DFT results

formula & space group & functional & result \\
\hline
cubic SnBa$_3$N & Pm$\bar{3}$m & r²SCAN+rVV10 & net magnetic moment 0.16 μB/atom \\
triclinic CuAsBrCl$_6$ & P1 & r²SCAN+U+rVV10 & energy above hull 83 meV/atom; density 2.86 g/cm³ \\
orthorhombic Bi$_2$HgCaBa & Cmc2$_1$ & r²SCAN+rVV10 & formation energy -0.87 eV/atom \\
monoclinic MoAg$_2$Te$_4$O$_{12}$ & C2/c & r2SCAN & mean Bader charge (Ag) 0.73 e; mean Bader charge (Mo) 2.82 e; mean Bader charge (Te) 2.41 e; mean Bader charge (O) -1.16 e \\
monoclinic HgCu$_2$GeTe$_2$Se$_2$ & C2 & r²SCAN+rVV10 & absorption of a small sphere in water (400 to 700 nm) 9.9 μm²/μm³; absorption of a small sphere in water (700 to 1350 nm) 4.2 μm²/μm³ \\
Hf2Zr3Zn3 & Immm & r2SCAN & unscreened plasma energy of free electrons 2.06 eV; least unscreened plasma energy over polarisations 1.78 eV; lowest plasmon 15.30 eV; sunlight absorbed by an opaque piece 43 %; daylight through a 10 nm film 20 %; width of hyperbolic range 0.00 eV \\
Sr3Sb2Te2S4 & R-3m & r²SCAN+rVV10 & hydrostatic bulk modulus 37.9 GPa \\
In2AlF5 & P4/mmm & r2SCAN & formation energy -2.78 eV/atom \\